Compound & Symmetry & Case & Method & Remark & Migration barrier [eV] & Reverse migration barrier [eV] \\
\hline
Mo5Si3 & I4/mcm & jump of one matrix molybdenum atom into an adjacent vacant molybdenum site, 3.02 Å jump with fractional vector 0.28, 0.08, 0.25, from the 16k Mo site to the 4b Mo site & RPBE & not checked against measurements & 3.52 & 2.79 \\